First-principles data

Zn2GeSe4 in No. 121; r2SCAN+rVV10; net magnetization: 0.00 μB/atom
chromium(II) fluoride (CrF2) in No. 136; r2SCAN+U; net magnetization: 1.33 μB/atom
MoSb2O6 in No. 41; r2SCAN meta-GGA; net magnetization: 0.00 μB/atom
GaAlSe3 in Cc; r2SCAN+rVV10; net magnetization: 0.00 μB/atom
Mn4FeGe3N8 in No. 81; r2SCAN meta-GGA; net magnetization: 0.25 μB/atom
Pt2Au4Ga in P4/mmm; r2SCAN meta-GGA; net magnetization: 0.00 μB/atom
Lu6TeO12 in R-3; HSE06 hybrid DFT; net magnetization: 0.00 μB/atom
MgNiO2 in P42/mmc; r2SCAN+U; net magnetization: 0.00 μB/atom
Pt2SiS6 in P-31m; r2SCAN+rVV10; net magnetization: 0.00 μB/atom
Cd4SiAs4 in No. 114; r2SCAN+rVV10; net magnetization: 0.00 μB/atom
ThMo2O8 in P-3m1; r2SCAN meta-GGA; net magnetization: 0.00 μB/atom
Ag2HgGeSeS3 in No. 8; r2SCAN meta-GGA; net magnetization: 0.00 μB/atom
Ti5Cu4B8 in No. 71; r2SCAN meta-GGA; net magnetization: 0.00 μB/atom
Bi3ZnGe3As5O24 in No. 143; HSE06 hybrid DFT; net magnetization: 0.00 μB/atom
LaPtSi2 in No. 63; r2SCAN meta-GGA; net magnetization: 0.00 μB/atom
KYSnS4 in No. 4; HSEsol; net magnetization: 0.00 μB/atom